First-principles data

low-density a-InGaZnO4 (ρ = 4.75 g/cm³), O atom (bonded to 1 In, 1 Ga and 1 Zn; 3.19 Å from the defect) at an O vacancy holding one H (charge +1; as H on metal; the missing O was bonded to 1 Ga and 3 Zn; nearest metals Ga at 1.7 Å, Zn at 2.0 Å, Zn at 2.3 Å, Zn at 2.6 Å and Ga at 3.8 Å) by r2SCAN meta-GGA (remark: not checked against measurements; a learned potential made the glass; without the cell's charged background, about 0.2 eV higher per unit of positive charge; with the core hole its sign may differ) => initial-state ΔBE(O 1s) vs. the O mean in the defect-free film 0.36 eV, initial-state ΔBE(O 1s) vs. the same atom without the defect 0.22 eV